First-principles data

RPBE on r2SCAN+rVV10 geometries predicts that single Hf atom on freestanding 1H-phase WSe2 monolayer with both Se atoms removed from each of two neighbouring columns (remark: not checked against measurements; leaving the opening costs more; at its deepest site the atom has taken the place of one W, which it pushed off) has a ΔE‡ for passage through the sheet from the most stable site of 1.56 eV. HSE06 ΔSCF on r2SCAN geometries gives Hf on Al's site next to Zn on Al's site in wurtzite AlN (P63mc) (charge 0, atom: N with 2 Al at 1.86 Å, 1 Hf at 2.00 Å and 1 Zn at 2.06 Å, 2.0 Å from the defect) (remark: such values missed their lab check) a N 1s core-level shift relative to the perfect crystal of -0.20 eV. LAK on r2SCAN geometries gives an O atom (neighbours Ga at 1.75 Å (which has 4 O), Ga at 1.82 Å (3 O); 2.9 Å from the defect) at an O vacancy holding one H (charge -1; as H on metal; the missing O was bonded to 3 Ga; nearest metals Ga at 1.9 Å, Ga at 1.9 Å, Ga at 2.0 Å, Ga at 2.6 Å and Ga at 3.2 Å) in Ga2O3 in the amorphous phase (remark: such values missed their lab check; a learned potential made the glass; metals trap two of the electrons; the sign means little, as η is near 1) a ¹⁷O NMR quadrupolar coupling parameter C_Q of -4.70 MHz and an EFG asymmetry parameter η of 0.98. GGA-PBEsol gives a single Al adatom on 3% biaxially tensile-strained Ag(111) (remark: the same calculation in r2SCAN+rVV10 missed its lab check on metal adatoms) an adatom binding energy relative to the free atom (negative = bound) of -2.933 eV. HSE gives a Na dopant on an In site in indium phosphide (charge -1, spin 1/2, about C3v symmetry, nucleus: In with 4 P at 2.55 to 2.56 Å, 4.52 Å from the atom with the most spin, mean of 3 alike) a ∫(ρ↑ − ρ↓) dV over the atom's Voronoi cell of -0.002 electrons, a site-projected net spin of s character (PAW sphere) of -0.001 electrons, an atomic p spin population ρ_p (PAW sphere) of -0.002 electrons and a d-orbital spin population in the atom's PAW sphere of 0.001 electrons. rev-vdW-DF2 predicts that SiHCl3(ads) on (Ni,Si)-terminated NiSi(111) with Cl preadsorbed at 6.9 nm⁻² (1.16 nm² cell) (remark: this method missed its lab check on clean surfaces) has a ΔE_ads (negative for stable adsorption) of -0.38 eV and a shift in adsorption energy vs. the clean surface (positive if weaker) of 0.03 eV. HSE predicts that a Pb dopant on a Zn site in ordered ZnSe0.25S0.75 (P-43m) (an ordered alloy) has an emission bandwidth at room temperature for electron capture by a center of charge +1 of 0.37 eV. r2SCAN+rVV10 gives antipolar Hf0.5Zr0.5O2 (Pbca, No. 61) with 1.56% C occupancy of the anion positions and 1.56% of the O positions unoccupied to compensate (stress-free, one quasi-random Hf16Zr16CO62 cell) (remark: not checked against measurements) a calculated energy gap (counting any defect levels) of 2.6 eV. rev-vdW-DF2 gives Pt(cyclo[CCHCHCHCH]) adsorbed on Pt(111) (remark: an adsorbate's ring lies on the surface, and has nearly left its metal) a shortest adsorbate-surface Pt-Pt bond length of 2.58 Å, a closest C(ads)–Pt(surf) contact of 2.13 Å, a length of the Pt–C bond in the adsorbed state of 1.93 Å and a maximum C–C bond distance in the adsorbate of 1.51 Å. r²SCAN predicts that an In atom (bonded to 6 O at 2.08 to 2.40 Å) in a-InZnO (In:Zn = 2:1) (defect-free, quenched sample 3) (remark: such values missed their lab check, which had only other elements; a learned potential made the glass) has a quadrupole coupling constant C_Q of ¹¹⁵In of -139 MHz and an EFG asymmetry parameter η of 0.34. RPBE//rev-vdW-DF2 predicts that Hf(CH3)/HfSi(210) (Si termination, lattice parameters b < c < a) (remark: the same calculation in rev-vdW-DF2 missed its lab check) has a formation energy with Hf(s), CH4(g) and H2(g) as reference states of 1.35 eV. HSE predicts that a P vacancy near the interface of HfO2 on In-terminated InP(001) (8.0 Å into the InP from interface 1, the upper cation-terminated (001) face of InP against HfO2, at a site bonded to 4 In) (remark: one site in one model; a metastable level; not converged with the cell's size; this method missed its lab check; includes rebonding) has an optical (vertical) defect level for charge +2 → +1, referenced to the valence band edge of InP of 0.78 eV, an E(q = +1, geometry of q = +2) − E(q = +1, relaxed geometry) of 0.77 eV and a total mass-weighted displacement, +2/+1 of 10.7 amu^½ Å. r²SCAN predicts that a Ga atom (with a share of the trapped electrons; neighbours O at 1.79, 1.91 and 2.03 Å; nearest metal Ga at 2.43 Å; 1.8 Å from the defect) at an O vacancy (charge 0; the missing O was bonded to 1 In and 2 Ga; nearest metals Ga at 1.3 Å, Ga at 1.8 Å, In at 2.4 Å, Ga at 3.3 Å and Ga at 3.6 Å) in a-InGaO (In:Ga = 1:5) (remark: a learned potential made the glass) has a gain ΔN_s in sphere-integrated s-state occupation, referenced to the same atom in the defect-free system of 0.11. a collision-limit estimate on ωB97M(2)//PBE0-D3(BJ) with Lindemann falloff gives the gas-phase reaction CF2C(OH)CHC(CF3)OH → CF3C(O)CHC(CF2)OH + H (remark: not checked against measurements) a lg(k_upper / s⁻¹) at 300 °C, 100 Pa of N2 of -10.2. harmonic transition-state theory on rev-vdW-DF2 gives the reaction Ni(iPr-amd)* → Ni(CH3CH(CH3)NC(CH3)NC(CH3)CH3)* + H* on Al-terminated Ni2Al3(10-11) (iPr-amd: N,N'-diisopropylacetamidinate) (remark: this method missed its lab check on barriers; the barrier may be too low, as DFT didn't follow the whole path) a log10 k_f(200 °C) in s⁻¹ of -3.0, a log10 k_f(300 °C) in s⁻¹ of -0.3, a log10 k_f(400 °C) in s⁻¹ of 1.6 and a log10(k_rev/s⁻¹) at 300 °C, per site at unit coverages of -3.2. r2SCAN+rVV10 gives a neutral Te atom on As's site in GaAs (001) (clean, c(4x4) beta reconstruction) (1.28 nm² cell) a ⟨d(Te–host)⟩ for the bonds of Te in the top atomic layer of 2.72 Å, a mean length of the Te atom's bonds to the host (in the second atomic layer (a fourfold site next to two anions)) of 2.79 Å, a mean length of the Te atom's bonds to the host (in the second atomic layer (a threefold site next to one anion)) of 2.75 Å, an average Te–host bond length in the fourth layer of 2.72 Å, a mean Te-host bond distance (Te in the 6th atomic layer) of 2.67 Å and a mean length of the Te atom's bonds to the host (in the eighth atomic layer) of 2.69 Å. r2SCAN+rVV10 gives scandium-doped ZrO2 in the polar Pca2_1 phase, Sc on 12.5% of cation sites with compensating V_O on 3.12% of O sites (clamped to the polar phase's (111) plane at 0% biaxial strain, in its own lowest orientation, one quasi-random Zr28Sc4O62 cell) (remark: the best-oriented polar phase is strongly distorted) a cell volume normalized per cation site of 33.84 Å³ and a mean biaxial stress (tension positive) of 0.4 GPa. r²SCAN gives Y in place of Hf in a stack of (010) monoclinic HfO2 between (110) Mo electrodes (2.6 Å from the electrode's outer plane at interface 1, at a site bonded to 1 Mo + 5 O, 9.4×10¹³ per cm²) (remark: one site in one model) an electrons donated by the defect to the electrode (Bader) of -0.21, a nearest-neighbor distance of the Y atom, to O of 2.150 Å and a Bader effective charge of the Y atom (negative = electrons gained) of 2.08 e. rev-vdW-DF2 predicts that an ordered monolayer of the thiol C7H8S (R-SH → RS* + ½ H2, R = benzyl) on clean aluminum (111) surface (4.15 molecules per nm², 2 per cell) has an average number of bonds to the surface of 2 per molecule and an average S–Al bond length (molecule–surface) of 2.44 Å. HISS predicts that a F dopant on a N site complexed with a Ge dopant on a Ga site in gallium nitride (net spin 1 μB at charge +2 and 0 μB at charge +1) (remark: one charge is never the lowest (negative U); the pair isn't bound at some charges; such barriers missed their lab check, and real ones can be far lower) has a Marcus barrier for electron capture in charge state +2 of 0.27 eV, a classical thermal barrier for hole capture from the 1D configuration-coordinate model, starting charge state +1 of 0.17 eV and a Marcus hole-capture barrier, q = +1 of 0.14 eV. GGA-PBEsol predicts that the Co impurity on the (111) surface of copper (Fm-3m) (unreconstructed, with the A step (close-packed, with a square microfacet), on the vicinal (557) surface with terraces 12.4 Å wide, one Co per 7.6 Å of step, with Co in place of a top-layer Cu atom at the step's foot) has a magnetic moment on the Co atom of 1.4 μB. transition-state theory with Eckart tunneling on r2SCAN-D4//ωB97X-D3(BJ) gives the gas-phase silylation Hf(N(CH3)2)4 + SiH2Cl2 → Hf(N(CH3)2)3(SiHCl2) + HN(CH3)2 (remark: not checked against measurements; part of the path wasn't followed, so the barrier may be higher) a base-10 logarithm of the limiting high-pressure rate constant k_∞ in cm³ molecule⁻¹ s⁻¹ at 100 °C of -23.7, a base-10 logarithm of the limiting high-pressure rate constant k_∞ in cm³ molecule⁻¹ s⁻¹ at 200 °C of -22.1, a base-10 logarithm of the limiting high-pressure rate constant k_∞ in cm³ molecule⁻¹ s⁻¹ at 300 °C of -21.0 and a base-10 logarithm of the limiting high-pressure rate constant k_∞ in cm³ molecule⁻¹ s⁻¹ at 400 °C of -20.2. r2SCAN on HSE06 geometries gives a Cl dopant on an O site complexed with a Ge dopant on a Zr site in monoclinic zirconia (P2_1/c) (charge 0, spin 1/2, on the O site with 3 Zr at a mean 2.09 Å, about C1 symmetry, nucleus: Cl with 1 Ge at 2.43 Å, 2 Zr at 2.44 to 2.53 Å and 2 O at 2.71 to 2.72 Å, part of the defect, 2.43 Å from the atom with the most spin) (remark: this charge is never the stable one) a ³⁵Cl quadrupole coupling constant of -12.2 MHz and a ∫(ρ↑ − ρ↓) dV over the atom's Voronoi cell of 0.093 electrons. HSE predicts that carbon interstitial close to the amorphous Al2O3/amorphous InGaZn4O7 interface (2.0 Å into the amorphous Al2O3 from interface 2, bonded to 1 Al + 2 O at charge +2, bonded to 2 Al + 1 O at charge 0, Fermi level at the VBM of amorphous InGaZn4O7, against graphite) (remark: one site in one model; includes a wider rearrangement of the stack; not converged with the cell's size; not checked against measurements) has a defect formation energy E_f for q = +2 of -1.34 eV. optB86b-vdW on r2SCAN geometries predicts that Cu diffusion by exchange with a vacancy in ScAl (Pm-3m) (on Sc's site, paired with a vacancy of Sc) (remark: not checked against measurements; the whole cell distorts, so it may depend on the cell's size; an upper bound; activation energies built on it missed their lab check) has a migration barrier in all three dimensions of 1.64 eV and a highest saddle-point energy for solute jumps, relative to the most stable solute–vacancy pair of 1.03 eV. r²SCAN predicts that an O atom (bonded to 2 Ga and 1 Zn; to 3 Ga without the defect; 3.90 Å from the defect) at an O vacancy with one H 2.4 Å away (charge -1; as H on metal; the missing O was bonded to 3 Ga; the metals nearest to the vacant site are Ga at 1.4 Å, Zn at 2.0 Å, Ga at 2.3 Å, Zn at 3.0 Å and Ga at 3.2 Å) in non-crystalline In–Ga–Zn oxide with [In]:[Ga]:[Zn] = 1:2:1 (remark: such values missed their lab check; a learned potential made the glass; metals trap two of the electrons, and in HSE06 such forms are almost never as stable as charge +1) has a ¹⁷O NMR quadrupolar coupling parameter C_Q of 4.42 MHz and an EFG asymmetry parameter η of 0.64. ωB97M-V/SMD//B3LYP-D4 predicts that the aqueous oxidation of the Ge-Ge bond of GeH(GeH3)(SiH3)-GeH3 (a cluster model of SiGe) by peracetic acid (3 further explicit waters, etchant at 1 mol/L, one-step oxidation) (remark: this method missed its lab check; B3LYP-D4 and ωB97M-V disagree, so the saddle may be misplaced; probably too high, as this functional overestimates saddles with a long O-O bond; ωB97M-V's barriers for Ge and SiGe are far above those from measured etch rates) has a log10 of the pseudo-first-order Eyring rate constant per bond in s⁻¹ at 25 °C and 1 mol/L etchant of -13.6 and a base-10 logarithm of the second-order rate constant per bond in L/(mol·s) from the Eyring equation at 25 °C and infinite dilution of -13.6. harmonic transition-state theory on optB88-vdW//rev-vdW-DF2 gives the reaction Ti(CH3)2Cp2* → Ti(CH2)(CH3)Cp2* + H* on Si-terminated C54-TiSi2(111) precovered with 17.6 Ti per nm² (1.82 nm² cell) (remark: the same calculation in rev-vdW-DF2 missed its lab check on clean surfaces' barriers; the program warned about an electronic state; it may split as it lands; may be too fast, as any rise to the separated fragments isn't counted) a log10 k_f(200 °C) in s⁻¹ of 10.7, a log10 k_f(300 °C) in s⁻¹ of 11.0 and a log10 k_f(400 °C) in s⁻¹ of 11.3. r2SCAN+rVV10//rev-vdW-DF2 gives SiHCl2 adsorbed on Si-terminated tetragonal WSi2(112) precovered with 14.5 Si per nm² (1.24 nm² cell) (remark: the same calculation in rev-vdW-DF2 missed its lab check on clean surfaces; an adsorbed state may be short-lived; the search may have missed a lower arrangement of the layer) a formation energy referenced to gas-phase HCl, SiH4 and H2 of -2.82 eV and a shift in adsorption energy vs. the clean surface (positive if weaker) of -0.03 eV. TASK on r2SCAN geometries predicts that 3C-SiC (F-43m) with Pb on 3.12% of the C sites (1.5×10²¹ cm⁻³) (periodic array of neutral dopants, at the undoped r2SCAN lattice, no spin-orbit coupling) (remark: not checked against measurements; the valence band edge is ill-defined) has a calculated first moment of the Pb p gap-state energy referenced to the VBM of 0.96 eV, a calculated lower bound of the Pb p defect band in the gap, referenced to the VB edge of 0.57 eV, a calculated maximum energy of the Pb p level in the gap above the VBM of 1.26 eV, an occupied fraction of the Pb p-like level inside the energy gap of 100 % and a Pb-projected weight of the Pb p-derived gap state of 32 %. r2SCAN+rVV10 gives an N atom (bonded to 2 C and Sn; N-C 1.45 Å, N-Sn 2.07 Å) of intact adsorbed Sn(NMe2)4 on distorted, bare (100) slab of cubic TaN (coverage 0.65 per nm²) (remark: the thin slab distorts; the surface is metastable, as it has a lower form; at best metastable, as a reacted form is lower) a vertical offset Δz from the highest non-H atom of the pre-adsorption surface of 4.4 Å. r²SCAN predicts that Be migration by the vacancy mechanism in Ru2Al3 (I4/mmm) (on Ru's site, paired with a vacancy of Ru) (remark: not checked against measurements; activation energies built on it missed their lab check) has a migration energy in the (001) plane of 3.30 eV, an upper-bound activation energy for migration in three dimensions of 5.63 eV and a highest saddle-point energy for solute jumps, relative to the most stable solute–vacancy pair of 3.30 eV.